wurtzite AlN, Pd_Al, charge +2, spin 1/2, about Cs symmetry, nucleus: Al with 4 N at 1.87 to 1.96 Å, 3.21 Å from the atom with the most spin, mean of 2 alike | HSE (remark: the isotropic part lacks core polarization) | smallest-magnitude principal value of the ²⁷Al hyperfine tensor 3.14 MHz | intermediate-magnitude principal value of the ²⁷Al hyperfine tensor 3.75 MHz | largest-magnitude principal component of A(²⁷Al) 5.38 MHz
θ-Al2O3 (C2/m, #12), V_Al–Hf_Al center, charge -1, spin 1/2, on the Al site with 4 O at a mean 1.77 Å and the Al site with 6 O at a mean 1.93 Å, about Cs symmetry, nucleus: Al with 4 O at 1.75 to 1.79 Å, 4.33 Å from the atom with the most spin, mean of 2 alike | HSE (remark: the isotropic part lacks core polarization) | smallest-magnitude principal value of the ²⁷Al hyperfine tensor 0.39 MHz | intermediate-magnitude principal value of the ²⁷Al hyperfine tensor 0.44 MHz | largest-magnitude principal component of A(²⁷Al) 1.49 MHz